DFT results

## GaPd2Li (P63/mmc, hexagonal)
r²SCAN results
electrical resistivity at 300 K: 8 μΩ-cm

## Be10TiSc (P6/mmm, hexagonal)
r²SCAN results
electrical resistivity at 300 K: 22 μΩ-cm

## Nd2ReC2 (Pnma)
r²SCAN results
electrical resistivity at 300 K: 67 μΩ-cm

## Zr2BeBN (P63/mmc)
r²SCAN results
electrical resistivity at 300 K: 16 μΩ-cm

## PrB2C2 (P4/mbm, tetragonal)
r²SCAN results
electrical resistivity at 300 K: 16 μΩ-cm

## W7N (Amm2, orthorhombic)
r²SCAN results
electrical resistivity at 300 K: 18 μΩ-cm

## CoNiBe2 (P4/mmm)
r²SCAN results
electrical resistivity at 300 K: 5 μΩ-cm

## Mg2Ca (P63/mmc, hexagonal)
r²SCAN results
electrical resistivity at 300 K: 12 μΩ-cm

## Al2Zn2CaGe2 (P-3m1, trigonal)
r²SCAN results
electrical resistivity at 300 K: 25 μΩ-cm

## V3C2H (R-3m, rhombohedral)
r²SCAN results
electrical resistivity at 300 K: 21 μΩ-cm

## IrLaB (P21/c, monoclinic)
r²SCAN results
electrical resistivity at 300 K: 72 μΩ-cm

## Au10CaK (Pmmm, orthorhombic)
r²SCAN results
electrical resistivity at 300 K: 13 μΩ-cm